Computed values

Task: estimate the DFT-r2SCAN result for CoNiSi$_{4}$ (R$\bar{3}$m, No. 166).
Answer: DOS within ~0.4 eV of E$_{F}$ 0.188 states/eV per atom

Task: estimate the DFT-PBEsol result for HfZr$_{4}$Nb$_{2}$N$_{7}$ (C2/m, No. 12).
Answer: DOS within ~0.4 eV of E$_{F}$ 0.338 states/eV per atom

Task: estimate the DFT-r2SCAN result for Hf substituting for Ta in TaNb2WRu2 (P4mm) (1 in 4).
Answer: DOS within ~0.4 eV of E$_{F}$ 0.775 states/eV per atom

Task: estimate the r2SCAN+SOC result for ordered Ta$_{0.5}$Nb$_{0.5}$P (Cm, No. 8).
Answer: DOS within ~0.4 eV of E$_{F}$ 0.187 states/eV per atom

Task: estimate the DFT-PBEsol result for OsFeSb$_{3}$As (Pm, No. 6).
Answer: DOS within ~0.4 eV of E$_{F}$ 0.442 states/eV per atom

Q: What does LDA (VWN) give for CoNi$_{3}$H$_{4}$ (Pm$\bar{3}$m, No. 221)?
A: The DOS within ~0.4 eV of E$_{F}$ is 0.830 states/eV per atom, the spin polarization near the Fermi level is -22.39 % and the largest local magnetic moment (spin contribution) is 0.519 Bohr magnetons.

Q: What does GFN1-xTB (tight binding) give for a neutral Si vacancy (3-fold site) in GeSiC (P3m1) (24-atom cell)?
A: The DOS within ~0.4 eV of E$_{F}$ is 0.171 states/eV per atom.

Q: What does WC give for a neutral molybdenum vacancy defect in alpha-MoB$_{2}$ (P6/mmm, No. 191) (24-atom cell)?
A: The DOS within ~0.4 eV of E$_{F}$ is 0.459 states/eV per atom.